First-principles data

## PtMgIn in F-43m
HSE06 hybrid DFT results
volume: 21.2 Å³/atom

## rhombohedral H4GeNCl3 in R3, no. 146, under 0.5 GPa pressure
HSE06+D3 results
volume: 17.5 Å³/atom

## tetragonal InAlP2 in P-4m2, no. 115, under 1 GPa pressure
r2SCAN meta-GGA results
volume: 22.7 Å³/atom

## orthorhombic Hf2NbAlC4 in Pmmm, no. 47
r2SCAN+SOC results
volume: 11.6 Å³/atom